formula, space group, system, functional, remark, result
amorphous oxide with a metal composition of In:Ga:Zn = 1:2:1, -, "Zn atom (neighbours O at 1.96, 2.00 and 2.09 Å; H at 1.64 Å; nearest metal Zn at 2.81 Å; 1.64 Å from the defect) at an O vacancy holding one H (charge 0; as H on metal; the missing O was bonded to 1 In and 2 Zn; nearest metals Zn at 1.8 Å, Zn at 1.8 Å, In at 2.6 Å, Ga at 3.3 Å and Ga at 3.7 Å)", HSE06 on r²SCAN geometries, not checked against measurements; a learned potential made the glass; the isotropic part lacks core polarization; this form is never the stable one in HSE06, isotropic ⁶⁷Zn hyperfine coupling 42.5 MHz; principal ⁶⁷Zn hyperfine value (smallest in size) 40.8 MHz; principal ⁶⁷Zn hyperfine value (middle in size) 41.0 MHz; principal ⁶⁷Zn hyperfine value (largest in size) 45.6 MHz
atomic H adsorbed on Al-terminated RuAl(100) precovered with 9.3 Al per nm², -, 1.07 nm² cell, r²SCAN+rVV10//rev-vdW-DF2, the same calculation in rev-vdW-DF2 missed its lab check on clean surfaces, formation energy (against H2(g)) -0.18 eV; change in adsorption energy from the clean surface (positive if weaker) -0.08 eV
the reaction Rh(acac)(CO)* → Rh(acac)* + CO* on Si-terminated MnP-type RhSi(011) (axes b < a < c), -, acac: acetylacetonate, RPBE//rev-vdW-DF2, this method puts whole depositions too far uphill, reaction energy (each species adsorbed separately) 0.37 eV
clean TiN (100) facet, -, "reaction WCl5 → WCl4* + Cl* at a full inhibitor layer of acetylacetone (enol) (bound by Hacac → C5H7O2* + ½ H2; 3.4 per nm²), 1.78 nm² cell, gas at 10 Pa", transition-state theory on optB88-vdW//r²SCAN+rVV10, "not checked against measurements; each molecule is taken to wait as the bound ion; the adsorbed precursor is ionized, so this holds only at about one per cell; with estimated vibrations", log10 of the rate constant of the reaction from the adsorbed state in s⁻¹ (400 °C) -2.2
gas-phase reaction HF + cyclo[OSiH2OSiH2OSiH2] → HOSiH2OSiH2OSiH2F, -, second reactant: a molecular model of a siloxane ring of three Si; surface modeled: silica, ωB97X-D3(BJ), -, "activation entropy at 298 K and 1 bar (from separated reactants, singlet path) -128.0 J/(mol K); zero-point contribution to the activation enthalpy (from separated reactants, singlet path) 2.2 kJ/mol"
Al(111) clean surface, -, "reaction Mo(CO)6 → Mo(CO)5* + CO* (dissociative adsorption), 1.10 nm² cell", RPBE//r²SCAN+rVV10, not checked against measurements, "adsorption energy before reaction (negative if bound) 0.19 eV; reaction energy (from the separated reactants to the product) 0.74 eV; reaction energy (from the separated reactants to the product, at the best site found) 0.58 eV"
Si–N scission reaction between F⁻ and a water-solvated silicon nitride cluster (SiF3-NH2), -, "3 further explicit waters, etchant at 1 mol/L, associative path", ωB97M-V/SMD//B3LYP-D4, "this method missed its lab check; rough, as its top isn't a saddle; ωB97M-V's Si-N barriers are far below those from measured etch rates", "Gibbs energy barrier at 25 °C (largest rise from the reactants or any minimum reached first) 39.2 kJ/mol; log10 of the Eyring rate per bond in s⁻¹ (25 °C, 1 mol/L of etchant) 5.9"
gaseous SeH(SMe)⁺, -, "doublet, cation of: hydrido(methanethiolato)selenium", ωB97X-D3(BJ), -, zero-point energy 1.292 eV; lowest harmonic wavenumber 106 cm-1; highest harmonic wavenumber 3191 cm-1
bare Mo(110) surface, -, "ordered monolayer of the phosphonic acid C18H39O3P (R-PO(OH)2 → RPO3* + H2, R = octadecyl), 4.09 molecules per nm², 2 per cell", rev-vdW-DF2, this kind of calculation missed its lab check; such changes were mostly too negative, change in work function on coating -1.54 eV
gaseous PI2, -, name: phosphorus diiodide, ωB97M-V//ωB97X-D3(BJ), not checked against measurements, vertical ionization energy 8.18 eV; adiabatic ionization energy 8.12 eV; vertical electron affinity 1.94 eV; adiabatic electron affinity 2.12 eV; anion vertical detachment energy 2.15 eV
one H atom captured in an O vacancy in a-InGaZnO_x (In:Ga:Zn = 1:1:2), -, "mean over sites, Fermi level at the conduction band minimum, against ½O2 and ½H2", HSE06 (relaxed in HSE06), a learned potential made the glass; not checked against measurements, formation energy (charge +1) 3.23 eV
Ru(EtCp)2 adsorbed on amorphous InGaZnO4 with 6.9 OH per nm², -, "coverage 0.86 per nm², intact", RPBE-D3//r²SCAN+rVV10, "not checked against measurements; one small patch, and a learned potential made the glass; the surface is metastable, as it has a lower form", adsorption energy (negative if bound) -1.20 eV
"Si(100)-2×1:Cl, with a single Cl on every dimer atom", -, "reaction PH3 → PH2* + H* (opening one of the surface's Si-Si bonds), 1.18 nm² cell, gas at 10 Pa", transition-state theory on HSE06-D3(BJ)//r²SCAN+rVV10, "r2SCAN+rVV10 missed its lab check on sticking probabilities; the product can fall back, so it assumes a further step that takes 1 s; with estimated vibrations", "log10 of the net rate per site in s⁻¹, ignoring competing reactions (150 °C) -18.1; log10 of the net rate per site in s⁻¹, ignoring competing reactions (250 °C) -16.2; log10 of the net rate per site in s⁻¹, ignoring competing reactions (350 °C) -15.7; log10 of the net rate per site in s⁻¹, ignoring competing reactions (450 °C) -15.3"
O-site vacancy in 1:5 In:Zn amorphous oxide (cation atomic ratio), -, 150-atom sample no. 4, r²SCAN, a learned potential made the glass; not checked against measurements, "mean energy over all O sites, relative to the most stable form found (charge +2, each only locally relaxed) 1.51 eV; standard deviation of the energy over all O sites (charge +2, each only locally relaxed) 0.60 eV"
bixbyite In2O3, Ia-3, "Li on In's site, charge -1, spin 1/2, on the In site with 6 O at a mean 2.19 Å, about C1 symmetry, nucleus: O with 3 In at 2.17 to 2.28 Å, with the most spin", DD-PBE0 on HSE06 geometries, this charge is never the stable one, isotropic ¹⁷O hyperfine coupling a -47.4 MHz; axial ¹⁷O hyperfine coupling b (A∥ = a + 2b) -127 MHz; quadrupole coupling eQVzz/h of ¹⁷O -13.1 MHz; net spin on the atom (in its Voronoi cell) 0.852 electrons
Ti-doped polar orthorhombic HfO2 (Pca2₁) with Ti on 6.25% of cation sites, -, "(111) film at +2% biaxial strain, one quasi-random Hf30Ti2O64 cell, uniform polarization reversal with oxygen crossing the cation planes, through Pbcm", HSE06 on r²SCAN+rVV10 geometries, not checked against measurements, switching barrier 205.0 meV per formula unit
parallel bilayer of HfSe2 sliding from AbC AbC to AbC BcA stacking, -, "sites lettered from the bottom, anions in capitals", DFT-LDA, not checked against measurements, lattice constant (fixed at the lone layer's) 3.674 Å
amorphous oxide with a metal composition of In:Ga:Zn = 2:1:1, -, "Ga atom (bonded to 4 O; 2.72 Å from the defect) at an O vacancy holding one H (charge +1; as H on metal; the missing O was bonded to 2 Ga and 1 Zn; nearest metals Ga at 1.8 Å, Zn at 1.9 Å, Ga at 2.6 Å, Ga at 2.7 Å and Ga at 3.7 Å)", LAK on r²SCAN geometries, such values missed their lab check; a learned potential made the glass, quadrupole coupling C_Q of ⁷¹Ga -16.5 MHz
Se + Te system (two neutral atoms in free space), -, "lowest electronic state found, relative to the separate atoms", scalar-relativistic ωB97M-V, not checked against measurements, interaction energy (1.3 Å apart) 59.62 eV; interaction energy (1.4 Å apart) 39.13 eV; interaction energy (1.5 Å apart) 24.93 eV; interaction energy (1.6 Å apart) 15.10 eV; interaction energy (1.8 Å apart) 3.825 eV; interaction energy (2 Å apart) -1.050 eV
"β-Ga2O3(001) slab in vacuum (6 cation layers, bulk space group C2/m)", -, "indexed on a 12.2 × 3.0 × 5.8 Å cell, 2×1 cell, with 1 × (O replaced by 2 F) on each face per 37 Å² cell", r²SCAN on r²SCAN+rVV10 geometries, not checked against measurements, "surface energy (mean of both faces, relative to the crystal and free HF and H2O at 0 K) 0.71 J/m²; energy relative to the bulk β (C2/m) phase and free HF and H2O at 0 K 137.6 meV per cation; energy change from the bare film (per O replaced by 2 F, taking up HF and giving off H2O, negative if favorable) -2.100 eV; magnitude of the difference between its faces' vacuum levels 0.00 eV"
wurtzite GaN, P63mc, "Ca on Ga's site next to Li on Ga's site, charge -2, Cs symmetry, local vibrational mode: the highest of 5 found about its light atoms, mainly a stretch of N-Li, in a phonon gap", r²SCAN, "its lab check passed, but had no case like this; the defect has a further local mode, which wasn't calculated; further local modes may be missing", isotope shift of the harmonic wavenumber (⁶Li in place of ⁷Li at the defect's Li) 5.9 cm-1; isotope shift of the harmonic wavenumber (¹⁵N in place of ¹⁴N at an N 2.02 Å from the defect's Li) -6.9 cm-1
gas-phase dissociative ionization e⁻ + Ni(EtCp)H → Ni(EtCp)⁺ + H + 2 e⁻, -, -, r²SCAN-D4//ωB97X-D3(BJ), not checked against measurements; a ground state's spin is unsure, thermochemical threshold energy at 0 K 9.53 eV
bare Cu(100), -, "ordered monolayer of the thiol C11H24OS (R-SH → RS* + ½ H2, R = 11-hydroxyundecyl), 4.51 molecules per nm², 2 per cell", rev-vdW-DF2, this kind of calculation missed its lab check; without the metal adatoms that real thiolates bind; such changes were mostly too negative, change in work function on coating -1.88 eV
amorphous In-Ga oxide (In:Ga = 1:5), -, "O atom (bonded to 1 In and 2 Ga at 1.82 to 2.10 Å), defect-free, quenched sample 1", HSE06 on r²SCAN geometries, such values missed their lab check; a learned potential made the glass, quadrupole coupling C_Q of ¹⁷O 5.03 MHz